Calculated properties

Q: What does DFT (r2SCAN) give for AcRu2B2 (space group Fddd)?
A: The ħω_p (intraband, unscreened) is 2.64 eV, the lowest of the three principal unscreened plasma energies is 2.16 eV, the ħω of the lowest plasmon is 12.99 eV, the αs (opaque sample) is 50 %, the T_vis of a 10 nm film is 22 % and the spectral extent of optical hyperbolicity is 0.00 eV.

Task: estimate the DFT (r2SCAN) result for La3NiAl5 (space group P-62m).
Answer: ħω_p (intraband, unscreened) 2.41 eV, lowest of the three principal unscreened plasma energies 2.33 eV, ħω of the lowest plasmon 12.98 eV, αs (opaque sample) 43 %, T_vis of a 10 nm film 19 % and spectral extent of optical hyperbolicity 0.00 eV

Task: estimate the DFT (r2SCAN) result for CaGaAl (space group C2/m).
Answer: ħω_p (intraband, unscreened) 3.32 eV, lowest of the three principal unscreened plasma energies 2.69 eV, ħω of the lowest plasmon 13.15 eV, αs (opaque sample) 43 %, T_vis of a 10 nm film 15 % and spectral extent of optical hyperbolicity 0.00 eV

Task: estimate the DFT (r2SCAN) result for CaAg2GaAl (space group Imm2).
Answer: ħω_p (intraband, unscreened) 6.09 eV, lowest of the three principal unscreened plasma energies 5.76 eV, ħω of the lowest plasmon 11.35 eV, plasmonic FOM (−Re ε/Im ε) at 633 nm 0.50, αs (opaque sample) 32 % and T_vis of a 10 nm film 29 %

Q: What does DFT (r2SCAN) give for FeCoGa2 (space group P4/mmm)?
A: The ħω_p (intraband, unscreened) is 3.16 eV, the ħω of the lowest plasmon is 18.99 eV, the plasmonic FOM (−Re ε/Im ε) at 633 nm is 0.05, the αs (opaque sample) is 47 %, the T_vis of a 10 nm film is 35 % and the spectral extent of optical hyperbolicity is 0.00 eV.

Task: estimate the DFT (r2SCAN) result for Au6In (space group R-3).
Answer: ħω_p (intraband, unscreened) 8.24 eV, plasmonic FOM (−Re ε/Im ε) at 633 nm 2.3, αs (opaque sample) 20 %, T_vis of a 10 nm film 46 %, spectral extent of optical hyperbolicity 0.00 eV and interband ε2 averaged over 800–2500 nm 17

Q: What does DFT (r2SCAN) give for Sc4MgAgAl2 (space group R-3m)?
A: The ħω_p (intraband, unscreened) is 2.72 eV, the ħω of the lowest plasmon is 13.00 eV, the plasmonic FOM (−Re ε/Im ε) at 633 nm is 0.08, the αs (opaque sample) is 45 %, the T_vis of a 10 nm film is 26 % and the spectral extent of optical hyperbolicity is 0.00 eV.

Task: estimate the DFT (r2SCAN) result for MgZr2Cu (space group P4mm).
Answer: ħω_p (intraband, unscreened) 3.82 eV, lowest of the three principal unscreened plasma energies 3.63 eV, ħω of the lowest plasmon 13.73 eV, plasmonic FOM (−Re ε/Im ε) at 633 nm 0.31, αs (opaque sample) 38 % and T_vis of a 10 nm film 21 %

Task: estimate the DFT (r2SCAN) result for MgPt6Al (space group P4/mmm).
Answer: ħω_p (intraband, unscreened) 5.63 eV, lowest of the three principal unscreened plasma energies 5.50 eV, ħω of the lowest plasmon 19.13 eV, αs (opaque sample) 36 %, T_vis of a 10 nm film 13 % and spectral extent of optical hyperbolicity 0.00 eV

Q: What does DFT (r2SCAN) give for YRu4Sb12 (space group Im-3)?
A: The ħω_p (intraband, unscreened) is 1.82 eV, the ħω of the lowest plasmon is 16.61 eV, the αs (opaque sample) is 51 %, the T_vis of a 10 nm film is 19 % and the interband ε2 averaged over 800–2500 nm is 13.

Task: estimate the DFT (r2SCAN) result for BaRh5As2 (space group Immm).
Answer: ħω_p (intraband, unscreened) 3.39 eV, lowest of the three principal unscreened plasma energies 3.06 eV, ħω of the lowest plasmon 22.75 eV, plasmonic FOM (−Re ε/Im ε) at 633 nm 0.16, αs (opaque sample) 40 % and T_vis of a 10 nm film 23 %

Q: What does DFT (r2SCAN) give for EuMn2P2 (space group P-3m1)?
A: The ħω_p (intraband, unscreened) is 1.49 eV, the lowest of the three principal unscreened plasma energies is 0.43 eV, the ħω of the lowest plasmon is 16.18 eV, the αs (opaque sample) is 66 %, the T_vis of a 10 nm film is 44 % and the spectral extent of optical hyperbolicity is 0.00 eV.

Q: What does DFT (r2SCAN) give for Sc2RhCu (space group Pmma)?
A: The ħω_p (intraband, unscreened) is 4.65 eV, the lowest of the three principal unscreened plasma energies is 3.75 eV, the ħω of the lowest plasmon is 12.52 eV, the plasmonic FOM (−Re ε/Im ε) at 633 nm is 0.63, the αs (opaque sample) is 40 % and the T_vis of a 10 nm film is 47 %.

Task: estimate the DFT (r2SCAN) result for TiRh3Al2 (space group P4/mmm).
Answer: ħω_p (intraband, unscreened) 3.74 eV, lowest of the three principal unscreened plasma energies 2.58 eV, ħω of the lowest plasmon 17.84 eV, αs (opaque sample) 50 %, T_vis of a 10 nm film 34 % and spectral extent of optical hyperbolicity 0.00 eV

Task: estimate the DFT (r2SCAN) result for heazlewoodite-type Ni3Se2.
Answer: ħω_p (intraband, unscreened) 3.30 eV, ħω of the lowest plasmon 3.53 eV, extent of the optically clear region above the plasmon energy 0.00 eV, plasmonic FOM (−Re ε/Im ε) at 633 nm 0.52, αs (opaque sample) 38 % and T_vis of a 10 nm film 32 %

Q: What does DFT (r2SCAN) give for La2TiRh3Ge4 (space group P-4m2)?
A: The ħω_p (intraband, unscreened) is 3.62 eV, the lowest of the three principal unscreened plasma energies is 2.07 eV, the ħω of the lowest plasmon is 15.41 eV, the plasmonic FOM (−Re ε/Im ε) at 633 nm is 0.18, the αs (opaque sample) is 44 % and the T_vis of a 10 nm film is 32 %.

Task: estimate the DFT (r2SCAN) result for ScPt4In3 (space group I4/mmm).
Answer: ħω_p (intraband, unscreened) 5.19 eV, lowest of the three principal unscreened plasma energies 3.11 eV, ħω of the lowest plasmon 12.61 eV, plasmonic FOM (−Re ε/Im ε) at 633 nm 0.88, αs (opaque sample) 34 % and T_vis of a 10 nm film 37 %

Task: estimate the DFT (r2SCAN) result for VFeNiPt (space group I-4m2).
Answer: ħω_p (intraband, unscreened) 4.00 eV, lowest of the three principal unscreened plasma energies 3.74 eV, ħω of the lowest plasmon 11.65 eV, αs (opaque sample) 38 %, T_vis of a 10 nm film 12 % and spectral extent of optical hyperbolicity 0.00 eV

Q: What does DFT (r2SCAN) give for La2Ni4ZnP3 (space group P-4m2)?
A: The ħω_p (intraband, unscreened) is 3.48 eV, the lowest of the three principal unscreened plasma energies is 2.72 eV, the ħω of the lowest plasmon is 15.61 eV, the αs (opaque sample) is 49 %, the T_vis of a 10 nm film is 33 % and the spectral extent of optical hyperbolicity is 0.00 eV.

Q: What does DFT (r2SCAN) give for ScMnRu2C (space group P4/mmm)?
A: The ħω_p (intraband, unscreened) is 3.59 eV, the lowest of the three principal unscreened plasma energies is 3.19 eV, the ħω of the lowest plasmon is 11.45 eV, the αs (opaque sample) is 47 %, the T_vis of a 10 nm film is 19 % and the spectral extent of optical hyperbolicity is 0.00 eV.

Q: What does DFT (r2SCAN) give for ScHf2As3 (space group C2/m)?
A: The ħω_p (intraband, unscreened) is 3.07 eV, the lowest of the three principal unscreened plasma energies is 2.58 eV, the ħω of the lowest plasmon is 19.04 eV, the αs (opaque sample) is 56 %, the T_vis of a 10 nm film is 39 % and the spectral extent of optical hyperbolicity is 0.00 eV.

Q: What does r2SCAN+rVV10 give for La8GeTe4S3 (space group R-3m)?
A: The ħω_p (intraband, unscreened) is 2.71 eV, the lowest of the three principal unscreened plasma energies is 1.97 eV, the ħω of the lowest plasmon is 11.16 eV, the αs (opaque sample) is 59 %, the T_vis of a 10 nm film is 63 % and the spectral extent of optical hyperbolicity is 0.19 eV.

Q: What does DFT (r2SCAN) give for Rh2AuIn (space group P4/mmm)?
A: The ħω_p (intraband, unscreened) is 4.58 eV, the plasmonic FOM (−Re ε/Im ε) at 633 nm is 0.22, the αs (opaque sample) is 39 %, the T_vis of a 10 nm film is 24 %, the spectral extent of optical hyperbolicity is 0.00 eV and the interband ε2 averaged over 800–2500 nm is 35.

Task: estimate the DFT (r2SCAN) result for Y4Ru2Ag (space group R-3m).
Answer: ħω_p (intraband, unscreened) 3.16 eV, lowest of the three principal unscreened plasma energies 2.89 eV, ħω of the lowest plasmon 10.68 eV, plasmonic FOM (−Re ε/Im ε) at 633 nm 0.16, αs (opaque sample) 42 % and T_vis of a 10 nm film 26 %